hcp Lu, (0001) surface, slab thickness = 10.7 Å by CHGNet 0.3.0 (machine-learned potential) -> γ_surf 0.69 J m⁻²
NaInSeTe in C2/m, (100) surface, 8.0 Å film by PET-OMAD-S (machine-learned potential) -> γ_surf 0.13 J m⁻²